SOGGA11 gives the W-Co-Pt compound WCoPt₂ (space group I4/mmm) (ferromagnetic (110) planes stacked antiferromagnetically) a net spin moment of 0.00 μ_B/atom. PET-OMat-S (machine-learned potential) gives the Fe-Ga compound Fe₇Ga (space group I4/mmm) (remark: without LO-TO splitting) a maximum zone-center phonon frequency (no LO-TO splitting) of 286 1/cm. PBEsol predicts that Cu₂GeSe₃ (space group Cmc2₁) (biaxial ε_∥ = -1.5%, (010) plane) has an E_strain of 3.843 meV per atom and a mean in-plane normal stress in the tension-positive convention of -1.888 GPa. HSE06 gives CdSiN₂ (space group I4̄2d) (biaxial ε_∥ = +1.2%, (001) plane) (remark: doubtful) a hole effective mass m_h* harmonically averaged over directions of 0.996 m_e. HSE06 gives Ir₄Bi₄TeS₃ (space group R3) a photon energy at which the absorption coefficient reaches 10 μm⁻¹ of 1.820 eV, a R(589 nm) of 47.88 %, a refractive index at 589 nm of 5.207, an Im(ñ) at 589 nm of 1.199, a refractive index at 193 nm of 1.980 and an Im(ñ) at 193 nm of 2.389. revTPSS predicts that the Hf-Ru-Ag compound Hf₄RuAg₃ (space group P4/mmm) has a ΔH_f of -0.14 eV atom⁻¹. HSE06 predicts that Pb3MnBi2O9 (space group P-3m1) (on the lattice of Ba3MnBi2O9) has an electronic density of states near the Fermi level (within about 0.4 eV) of 0.074 states/eV per atom, a spin polarization near the Fermi level of 8.87 % and a largest single-site spin moment (m_max) of 3.156 μB. r2SCAN predicts that the Fe-Co compound Fe₇Co₃ (space group P3m1) has a volume of 11.6 Å^3/atom.